{"formula": "bare hexagonal La2O3(0001)", "case": "band of the antisymmetric La-O stretch of O bonded to Hf and three La (one mode per cell) at the reacting site after the step HfCl4 → HfCl3* + Cl*, 1.2 nm² surface cell", "xc": "GGA-PBEsol", "remark": "other bonds also changed, which the equation doesn't show; the product may have lower forms", "mean length of the stretching bonds [Å]": 2.441}
{"formula": "low-cristobalite SiO2(101) (single-silanol coverage: 4.9 nm⁻²)", "case": "band of the O-H stretch of OH bonded to Si (one mode per cell) at the reacting site before the step Zr-O-H* + HfCl4 → Zr-O-HfCl3* + HCl (earlier: ZrCl4 binds at O-H and loses Cl as HCl, then H2O replaces the grafted group's Cl with OH, releasing HCl (three times)), 1.6 nm² surface cell", "xc": "GGA-PBEsol", "mean length of the stretching bonds [Å]": 0.975}
{"formula": "β-phase Si3N4 (0001) surface with areal densities of 6.0 NH2/nm² and 6.0 NH/nm²", "case": "band of the C-H stretch of CH2 bonded to C and N (mixed with the symmetric C-H stretch of CH3 bonded to N; the lower in wavenumber of 2 such; 2 modes per cell) at the reacting site before the step N-Hf(NH2)(NEtMe)2* + NH3 → N-Hf(NH2)2(NEtMe)* + HNEtMe (earlier: Hf(NEtMe)4 binds at N-H and loses NEtMe as HNEtMe, then NH3 replaces the grafted group's NEtMe with NH2, releasing HNEtMe), 1.5 nm² surface cell", "xc": "GGA-PBEsol", "mean length of the stretching bonds [Å]": 1.117}
{"formula": "HfO2(-111) (monoclinic, hydroxylated, terminal OH 2.3/nm², bridging OH 2.3/nm²)", "case": "band of the O-H stretch of hydrogen-bonded OH bonded to Hf and In (one mode per cell) at the reacting site after the step O-H* + InMe3 → O-InMe2* + CH4, 1.3 nm² surface cell", "xc": "r²SCAN+rVV10", "remark": "the product may have lower forms", "mean length of the stretching bonds [Å]": 0.966, "hydrogen-bond length from H to O [Å]": 2.16}
{"formula": "Si(111), with one OH on each top Si atom", "case": "band of the Si-O stretch of O bonded to Mo and Si (mixed with the Mo-O stretch of O bonded to Mo and Si; motion of the slab's own bonds; one mode per cell) at the reacting site after the step O-H* + MoO2Cl2 → O-MoO2Cl* + HCl, 1.2 nm² cell", "xc": "r²SCAN+rVV10", "remark": "an idealized termination; the product may have lower forms", "mean length of the stretching bonds [Å]": 1.699, "Cartesian force constant between the bond's two atoms (along the bond) [eV/Å²]": 14.3, "share of the named motion in the band [%]": 46}
{"formula": "clean (110) surface of molybdenum", "case": "band of the C-H stretch of CH3 bonded to two Mo and Pt (the 3rd highest in wavenumber of 3 such; one mode per cell) at the reacting site after the step Pt(MeCp)Me3 → Pt(MeCp)Me2* + Me*, 1.1 nm² surface cell", "xc": "GGA-PBEsol", "remark": "other bonds also changed, which the equation doesn't show; the product may have lower forms", "mean length of the stretching bonds [Å]": 1.202}
{"formula": "bare Ru(0001)", "case": "band of the C-H stretch of CH3 bonded to Ru and Si (the higher in wavenumber of 2 such; 2 modes per cell) at the reacting site before the step SiMe3* → SiMe2* + Me* (earlier: SiMe3(NMe2) dissociates at its bond to NMe2), 1.0 nm² cell", "xc": "GGA-PBEsol", "mean length of the stretching bonds [Å]": 1.103}
{"formula": "InGaZnO4 (amorphous, surface OH: 6.9 nm⁻²)", "case": "band of the O-H stretch of OH bonded to Ga and W (one mode per cell) at the reacting site after the step O-WF5* + H2O → O-WF4(OH)* + HF (earlier: WF6 binds at O-H and loses F as HF), 1.2 nm² surface cell", "xc": "r²SCAN+rVV10", "remark": "one small patch, and a learned potential made the glass; the product may have lower forms", "mean length of the stretching bonds [Å]": 0.963, "Cartesian force constant between the bond's two atoms (along the bond) [eV/Å²]": 49.2}